Hole-type charge carriers in chalcopyrite CdGeP<sub>2</sub> was studied in PBEsol on HSE06 bands+SOC, where its drift mobility along the a axis at 300 K equals 400 cm² V⁻¹ s⁻¹ and its drift mobility along the c axis at 300 K equals 850 cm² V⁻¹ s⁻¹. Within PBEsol on HSE06 bands+SOC, conduction electrons in 3R-MoSe<sub>2</sub> (remark: The mobility isn't shown to be converged with the carriers' mesh of wavevectors; The power factor isn't converged with the carriers' mesh of wavevectors) is found to have a drift mobility at 300 K of 320 cm² V⁻¹ s⁻¹, a weighted mobility (T = 300 K) of 540 cm² V⁻¹ s⁻¹, a diffusivity D (T = 300 K) of 8.3 cm²/s, a transport lifetime τ<sub>tr</sub> at 300 K of 110 fs, a 300 K effective mass for conductivity calculations of 0.63 m_e and a m*<sub>DOS</sub> (all valleys, 300 K) of 1.4 m_e. Within PBEsol on HSE06 bands+SOC, hole-type charge carriers in geikielite (TiMgO<sub>3</sub>) (remark: At their thermal speed the carriers would travel less than 0.5 nm between collisions, so transport in bands, which the calculation assumes, doesn't hold) is found to have a drift mobility at 300 K of 2.9 cm² V⁻¹ s⁻¹, a weighted mobility (T = 300 K) of 120 cm² V⁻¹ s⁻¹, a diffusivity D (T = 300 K) of 0.075 cm²/s, a transport lifetime τ<sub>tr</sub> at 300 K of 6.4 fs, a relative contribution of the acoustic branches to electrical resistivity (nearest 5%) of 15 and a 300 K effective mass for conductivity calculations of 3.9 m_e. Conduction electrons in orthorhombic MgSiN<sub>2</sub> (space group Pna2<sub>1</sub>) was studied in PBEsol on HSE06 bands, where its drift mobility along the a axis at 300 K equals 360 cm² V⁻¹ s⁻¹, its drift mobility along the b axis at 300 K equals 360 cm² V⁻¹ s⁻¹ and its drift mobility along the c axis at 300 K equals 230 cm² V⁻¹ s⁻¹. Holes in α-AlF3 (space group R-3c) was studied in PBEsol on HSE06 bands+SOC (remark: At their thermal speed the carriers would travel less than 0.5 nm between collisions, so transport in bands, which the calculation assumes, doesn't hold), where its drift mobility along the a axis at 300 K equals 1.1 cm² V⁻¹ s⁻¹ and its drift mobility along the c axis at 300 K equals 2.0 cm² V⁻¹ s⁻¹.